C11H13CuNO6 in P21, no. 4; HSE06 hybrid DFT; sizes of the largest moments within atomic spheres (Cu) 0.75 μB
Sr2FeCrO6 in P1, no. 1; HSE06 hybrid DFT; sizes of the largest moments within atomic spheres (Fe) 3.90 μB; sizes of the largest moments within atomic spheres (Cr) 0.91 μB; sizes of the largest moments within atomic spheres (O) 0.16 μB
InCrO2 in R-3m, no. 166; HSE06 hybrid DFT; sizes of the largest moments within atomic spheres (Cr) 2.47 μB
Ag7CoF12 in P-1; HSE06 hybrid DFT; sizes of the largest moments within atomic spheres (Co) 3.17 μB; sizes of the largest moments within atomic spheres (Ag) 0.52 μB; sizes of the largest moments within atomic spheres (F) 0.12 μB